Computed values

AgInGeTe4 (I-4), tin on the indium site (SnIn) by DD-RSH-CAM => transition level above valence band (+1/0) 0.94 eV, transition level below conduction band (+1/0) 0.47 eV, transition level above valence band (0/-1) 0.99 eV, transition level below conduction band (0/-1) 0.42 eV
Y2Mo3O12 (yttrium molybdenum oxide) (P-421m), cobalt on the molybdenum site (CoMo), site 4e at 0.21 0.71 0.64 by HSE => transition level above valence band (-2/-3) 4.32 eV, transition level below conduction band (-2/-3) 0.70 eV
CuMg2GaS4 (I-42m), (101) surface, ending in half a plane of Cu over S by r²SCAN => tensile surface stress averaged over directions -0.2 N/m
Ce5Tl3 intermetallic (I4/mcm), (101) slab, Ce-terminated, with Tl beneath by r²SCAN => work function 3.12 eV
NaFeMo2O8 (sodium iron molybdenum oxide) (C2/c), (10-2) slab, O-terminated, with O beneath, from the bulk band edges by r2SCAN+U => ionization energy 8.01 eV
zinc blende GaAs (F-43m), lithium on the gallium site (LiGa), in the growth that favours it most by r2SCAN with HSE06 band edges (remark: further charges may be stable) => formation energy with Fermi level in mid gap 0.99 eV
10H-SiC (P3m1), boron on the carbon site (BC), site 1a at 0 0 0.48 by r2SCAN with HSE06 band edges => zero phonon line (electron capture at charge 0) 1.81 eV, relaxation energy (electron capture at charge 0) 0.35 eV, mean phonon energy (electron capture at charge 0) 96 meV, lower bound on the Huang Rhys factor (electron capture at charge 0) 3.6, classical barrier to nonradiative capture (electron capture at charge 0) 1.56 eV, emission peak if radiative (electron capture at charge 0) 1.47 eV
InGa7As8 (indium gallium arsenide) (F-43m), neutral vacancy on the gallium sublattice (VGa), site 24g at 0.0 0.25 0.25, Ga-rich by r²SCAN => formation energy 3.52 eV
zinc blende CdS, cadmium antisite on the sulfur site (CdS), in the growth that favours it most by r2SCAN with HSE06 band edges => formation energy with Fermi level at valence band top (charge +2) -0.97 eV
Cd3ZnS4 (cadmium zinc sulfide) (P-43m), lithium on the zinc site (LiZn) by r2SCAN with HSE06 band edges => transition level above valence band (+1/0) 0.21 eV, transition level below conduction band (+1/0) 2.12 eV, transition level above valence band (0/-1) 0.24 eV, transition level below conduction band (0/-1) 2.09 eV
anatase TiO2, interstitial palladium (Pd_i) by HSE (remark: further charges may be stable) => transition level above valence band (+4/+2) 1.36 eV, transition level below conduction band (+4/+2) 2.30 eV, transition level above valence band (+2/+1) 3.04 eV, transition level below conduction band (+2/+1) 0.62 eV, transition level above valence band (+1/0) 3.53 eV, transition level below conduction band (+1/0) 0.14 eV
PbTe2 (lead telluride) (Pa-3), neutral vacancy on the tellurium sublattice (VTe), Te-rich by r2SCAN+rVV10 => unrelaxed formation energy 1.34 eV, change of net moment 0.0 μB
Ca2PO3N (001) (Pnma), Ca-terminated, with 2 O beneath by r²SCAN => outer atoms move out from slab middle (Ca) -0.19 Å
Zr4GeN2 (Cmcm) by r²SCAN => volume 15.6 Å³ per atom
ZnGaAlO4 (Imma), Li on Zn's site by r2SCAN with HSE06 band edges (remark: further charges may be stable) => unpaired electrons (charge 0) 1, unpaired electrons (charge -1) 0.00
MgPt5P (magnesium platinum phosphide) (P4/mmm), (101) slab, terminated by half a layer of Pt, with Pt and Pt beneath by r²SCAN => work function 4.92 eV
cubic InP (F-43m), phosphorus–vacancy defect pair (PIn–VIn) by HSE (remark: P_In–v_In can rearrange into a lower defect) => transition level above valence band (0/-1) 0.55 eV, transition level below conduction band (0/-1) 0.80 eV
LaNi2AsN (Cmcm), neutral vacancy on the nitrogen sublattice (VN), N-rich by r²SCAN => unrelaxed formation energy 1.56 eV, change of net moment 0.0 μB
Sc2RuAu intermetallic (P4/mmm), (101) slab, Sc-terminated, with Au beneath by r²SCAN => work function 3.12 eV
CuHgSeBr (Pmma) by r2SCAN+rVV10 with HSE06 band edges => p type limit above valence band 0.32 eV, n type limit below conduction band 0.89 eV
BaSr3O4 (barium strontium oxide) (Cmmm), interstitial strontium (Sr_i), in the growth that favours it most by r2SCAN with HSE06 band edges (remark: further charges may be stable) => formation energy with Fermi level in mid gap 2.35 eV
Ca2Zr3O8 (calcium zirconium oxide) (C2/m), nitrogen on the oxygen site (NO), site 4i at 0.1 0 0.41, in the growth that favours it most by r2SCAN with HSE06 band edges => formation energy with Fermi level in mid gap 1.56 eV
Bi2TeO6 (P21/c), C on O's site, site 4e at 0.31 0.15 0.01 by r2SCAN with HSE06 band edges => transition level above valence band (+4/+3) 2.65 eV, transition level below conduction band (+4/+3) 2.27 eV, transition level above valence band (+1/-2) 3.08 eV, transition level below conduction band (+1/-2) 1.83 eV
2H delafossite CuAlO2, interstitial aluminum (Al_i) by HSE (remark: further charges may be stable) => transition level above valence band (+3/+1) 1.20 eV, transition level below conduction band (+3/+1) 2.29 eV, transition level above valence band (+1/0) 2.65 eV, transition level below conduction band (+1/0) 0.84 eV, transition level above valence band (0/-1) 3.08 eV, transition level below conduction band (0/-1) 0.41 eV